Calculated properties

Within HSE06, PdAl4Si in R-3m is found to have an average DOS within approximately ±0.2 eV of the Fermi level of 0.255 states/eV per atom.

The (110) face of TaRh2Al in P4/mmm (6.1-Å-thick slab) was studied in BEEF-vdW (remark: doubtful), where its average DOS within approximately ±0.2 eV of the Fermi level equals 0.663 states/eV per atom.

The (11-20) face of TaWMo2C4 in P3m1 (7.3-Å-thick slab) was studied in HSE06, where its average DOS within approximately ±0.2 eV of the Fermi level equals 0.406 states/eV per atom.

Within MS-B86bl, the (0001) face of Co4Cu in R-3m (10.1-Å-thick slab) is found to have an average DOS within approximately ±0.2 eV of the Fermi level of 0.566 states/eV per atom, a spin polarization around the Fermi energy of -47.33 % and a maximum spin magnetic moment on a single atom of 1.797 μ_B.

Ag4Zn3 in I4/mmm was studied in PBEsol, where its average DOS within approximately ±0.2 eV of the Fermi level equals 0.259 states/eV per atom.

FeCo5Al4 in P4/mmm was studied in HSE06, where its average DOS within approximately ±0.2 eV of the Fermi level equals 0.165 states/eV per atom, its spin polarization around the Fermi energy equals 17.34 % and its maximum spin magnetic moment on a single atom equals 3.233 μ_B.

The (001) face of Zr8Cu in I4/mmm (6.3-Å-thick slab) was studied in r2SCAN+D3(BJ), where its average DOS within approximately ±0.2 eV of the Fermi level equals 1.289 states/eV per atom.

The (010) face of La2GaAl5 in Amm2 (6.6-Å-thick slab) was studied in N12, where its average DOS within approximately ±0.2 eV of the Fermi level equals 0.821 states/eV per atom.

The (110) face of Sc4Te4Se in C2/m (3.8-Å-thick slab) was studied in r2SCAN+SOC, where its average DOS within approximately ±0.2 eV of the Fermi level equals 0.550 states/eV per atom.

The (10-10) surface of Sc2C in P-3m1 (11.4 Å film) was studied in MS-PBEl, where its average DOS within approximately ±0.2 eV of the Fermi level equals 0.924 states/eV per atom.

Within r2SCAN+rVV10, the (001) face of CaNiIn2 in Cmcm (7.5-Å-thick slab) (remark: doubtful) is found to have an average DOS within approximately ±0.2 eV of the Fermi level of 0.629 states/eV per atom.

The (010) face of SrMgAu in Pnma (6.7-Å-thick slab) was studied in HSE06, where its average DOS within approximately ±0.2 eV of the Fermi level equals 0.479 states/eV per atom.

The (110) face of Heusler TiPd2In (9.0-Å-thick slab) was studied in optB88-vdW, where its average DOS within approximately ±0.2 eV of the Fermi level equals 0.979 states/eV per atom.

Within HSE06, InSbTe4 in C2/m is found to have an average DOS within approximately ±0.2 eV of the Fermi level of 0.477 states/eV per atom.

Zr2Zn3 in Cmcm was studied in HSE06, where its average DOS within approximately ±0.2 eV of the Fermi level equals 0.633 states/eV per atom.

Within WC, the (100) face of SrRhSn in P4/nmm (11.2-Å-thick slab) is found to have an average DOS within approximately ±0.2 eV of the Fermi level of 0.627 states/eV per atom.

Ag4SbSe4 in C2/m was studied in PBEsol (remark: doubtful), where its average DOS within approximately ±0.2 eV of the Fermi level equals 0.291 states/eV per atom.

A sheet of AgBrCl in P21/m (1 layer) was studied in LDA, where its average DOS within approximately ±0.2 eV of the Fermi level equals 1.012 states/eV per atom.

Within HSE06, the (100) face of Sc5AsSe5 in C2/m (17.1-Å-thick slab) is found to have an average DOS within approximately ±0.2 eV of the Fermi level of 0.331 states/eV per atom.

Within LDA (VWN), the (111) face of L12 titanium trialuminide in Pm-3m (9.1-Å-thick slab) is found to have an average DOS within approximately ±0.2 eV of the Fermi level of 0.431 states/eV per atom.

The (100) face of Rh2Cu5 in C2/c (11.4-Å-thick slab) was studied in r2SCAN+D3(BJ), where its average DOS within approximately ±0.2 eV of the Fermi level equals 1.016 states/eV per atom.

The (110) face of BaSr2Ca3 in P4/mmm (6.5-Å-thick slab) was studied in HSE06, where its average DOS within approximately ±0.2 eV of the Fermi level equals 1.133 states/eV per atom.

The (100) face of Ir5Rh4 in I4/mmm (8.1-Å-thick slab) was studied in r2SCAN+SOC (remark: doubtful), where its average DOS within approximately ±0.2 eV of the Fermi level equals 1.286 states/eV per atom.

The (101) surface of MoPt in P4/mmm (9.0 Å film) was studied in r2SCAN, where its average DOS within approximately ±0.2 eV of the Fermi level equals 0.923 states/eV per atom.